First-principles data

formula  case  theory  remark  result
α-cristobalite SiO2(101) with 4.9 single silanols per nm²  reaction Al-O-H* + Hf(NMe2)4 → Al-O-Hf(NMe2)3* + HNMe2 (next cycle's ligand exchange; following O-H* + AlMe3 → O-AlMe2* + CH4 and then O-AlMe2* + H2O → O-AlMe(OH)* + CH4 and then O-AlMe(OH)* + H2O → O-Al(OH)2* + CH4; the grafted Al is bonded to one O and one OH of the surface), 1.63 nm² cell  ωB97M-V//r2SCAN+rVV10  not checked against measurements; other bonds change too  reaction energy from separated reactants to separated products -0.74 eV; energy of the adsorbed products relative to the separated reactants, before desorption -2.37 eV; desorption energy E_des (gaseous product) 1.63 eV
the reaction Ti(CH3)2Cl2* → Ti(CH3)Cl2* + CH3* on Al-terminated Al3Ti(110)  -  RPBE//rev-vdW-DF2  this method puts whole depositions too far uphill  reaction energy for separately adsorbed reactants and products 0.08 eV
the reaction CH3N(CH2)CH2O* → CH3N(CH2)CHO* + H* on Cu(111)  -  rev-vdW-DF2  not checked against measurements  reaction energy for separately adsorbed reactants and products -0.18 eV
RhCl2* → RhCl* + Cl* on Rh(111) precovered with 9.9 O/nm²  in-plane cell area 1.01 nm²  optB88-vdW//rev-vdW-DF2  this method puts whole depositions too far uphill; the layer rearranges into a higher form than its reference, and a lower one may exist; the search may have missed a lower arrangement of the layer  reaction energy for separately adsorbed reactants and products 0.49 eV
CH2NH* → CHNH* + H* on Mo(321)  -  r2SCAN+rVV10//rev-vdW-DF2  not checked against measurements  reaction energy for separately adsorbed reactants and products -0.55 eV
the reaction AlCl2* → AlCl* + Cl* on Ru(0001)  -  optB88-vdW//rev-vdW-DF2  this method puts whole depositions too far uphill  reaction energy for separately adsorbed reactants and products -0.39 eV
reaction Al(CH3CH(CH2)CH3)2(Me-amd)* → Al(CH3CH(CH2)CH3)2* + Me-amd* on Al-terminated RuAl(100)  Me-amd: N,N'-dimethylacetamidinate  optB88-vdW//rev-vdW-DF2  this method puts whole depositions too far uphill  reaction energy for separately adsorbed reactants and products -0.09 eV
the reaction Al(Me-amd)(CH3)2* → Al(CH3)2* + Me-amd* on Al/Sc-terminated Al3Sc(111)  Me-amd: N,N'-dimethylacetamidinate  optB88-vdW//rev-vdW-DF2  this method puts whole depositions too far uphill  reaction energy for separately adsorbed reactants and products -0.23 eV
clean (110) facet of W  reaction Ru(EtCp)2 → C14H17Ru* + H* (by C-H scission; Ru(EtCp)2 = bis(ethylcyclopentadienyl)ruthenium) at a full inhibitor layer of butanethiol (bound by BuSH → C4H9* + S* + ½ H2; 2.7 per nm²), less one molecule per cell,, A = 1.48 nm² per cell  optB88-vdW//r2SCAN+rVV10  not checked against measurements; a spectator ligand has slipped on or left its metal; no path to this product was searched  reaction energy to the adsorbed products, relative to the separated reactants -1.86 eV
HCO* → CH* + O* step on an Ir(111) surface pre-dosed with 5.8 CH per nm²  in-plane cell area 1.03 nm²  r2SCAN+rVV10//rev-vdW-DF2  not checked against measurements  reaction energy for separately adsorbed reactants and products 0.25 eV
the reaction SiCl2OC(CH3)(CHC(CH3)(O))* → acac* + SiCl2* on Si-terminated IrSi(011) (axes b < a < c)  acac: acetylacetonate  r2SCAN+rVV10//rev-vdW-DF2  not checked against measurements  reaction energy for separately adsorbed reactants and products -0.30 eV
the reaction Si3H8* → SiH3SiHSiH3* + H* on Ni-terminated δ-Ni2Si(100) (axes b < a < c)  -  optB88-vdW//rev-vdW-DF2  not checked against measurements; an adsorbate has partly split; a bond is so stretched that an adsorbate may be little more than its pieces  reaction energy for separately adsorbed reactants and products -0.46 eV
SiHOCH(CH2N(CH3)2)(CH3)* + H* formation from SiH2OCH(CH2N(CH3)2)(CH3)* on a (111)-oriented Ni surface  -  rev-vdW-DF2  not checked against measurements  reaction energy for separately adsorbed reactants and products -0.42 eV
a-SiO_x with x = 1.75 (simulation cell: Si40O70)  reaction Si-Si + H2O → Si-OH + H-Si of one molecule with one Si-Si bond, at one 2.35 Å bond picked for a low product and as typical, with the attacked Si bonded to 3 O and 1 Si, and the leaving Si to 3 O and 1 Si at angles of 102°, 103° and 132° to the bond  rev-vdW-DF2 on r2SCAN+rVV10 geometries  the same calculation in r2SCAN+rVV10 missed its lab check on reaction energies; the glass is a bond-switching model  reaction energy relative to the gas-phase molecule and the pristine glass (negative = exothermic) -0.35 eV
H atom transfer from adsorbed CH2NH2 to the Si-terminated (112) surface of tetragonal WSi2, leaving CH2NH*  -  optB88-vdW//rev-vdW-DF2  not checked against measurements  reaction energy for separately adsorbed reactants and products -0.36 eV
SiHBr2_ad → SiBr2_ad + H_ad on TiSi2(021) (C49 phase, Si termination, axes b > c > a)  -  rev-vdW-DF2  not checked against measurements  reaction energy for separately adsorbed reactants and products -0.24 eV